Computed values

1. hydroxylated α-cristobalite SiO2(101) (single silanols, 4.9 OH/nm²), B atom (in BCl; bonded to Cl, and to 2 O of the surface) of the adsorbed product of the step O-H* + O-BCl2* → (O)2BCl* + HCl (earlier: BCl3 binds at O-H and loses Cl as HCl), surface coverage 0.61 nm⁻²: HSE06 ΔSCF on r²SCAN+rVV10 geometries (remark: its lab check passed, but had no case like this; the product may have lower forms) binding energy Eb of the boron 1s level with respect to the vacuum level of the surface without adsorbates (calibrated to one measured line) 199.36 eV
2. bare hexagonal La2O3(0001), B atom (in B2H6; bonded to 4 H, and to La of the surface) of reacted B2H6 (rearranged), coverage 0.83 per nm²: HSE06 ΔSCF on r²SCAN+rVV10 geometries (remark: its lab check passed, but had no case like this; other products may be lower; a little less sure, as it converged slowly) binding energy Eb of the boron 1s level with respect to the vacuum level of the surface without adsorbates (calibrated to one measured line) 192.78 eV